DFT results

With DFT (r2SCAN), we obtain for the (0001) surface of Hf4AsN4Te in P-3m1 a surface energy of 0.45 J/m².
With r²SCAN+rVV10, we obtain for Cs4Ga3BTe8 in Cc a mean atomic volume of 37.3 Å³ per atom.
With DFT (r2SCAN), we obtain for KTa7V2C9 in P4/mmm a ρ of 11.01 g cm⁻³, a crystal binding energy relative to isolated atoms of 7.56 eV per atom and a Fermi-level density of states of 0.323 per eV per atom.
With DFT (r2SCAN), we obtain for Au2MoO4 in P4_2/mcm a net magnetic moment μ of 0.00 μ_B/atom.
Calculations on Ag2BiCu4O8 in C2/m with DFT (r2SCAN) yield a compression modulus of 120 GPa.
With r²SCAN+U, we obtain for Ba4Sr2Mg2MnTiMo2O18 in Immm a shear modulus μ of 91 GPa and a Young's modulus (Y) of 227 GPa.
With r²SCAN+rVV10, we obtain for Al2O in P-3m1 a net magnetic moment μ of 0.00 μ_B/atom.
Calculations on a (130)-oriented surface of Mg12TeS11 in Pmmm with DFT (r2SCAN) yield a surface energy of 0.41 J/m².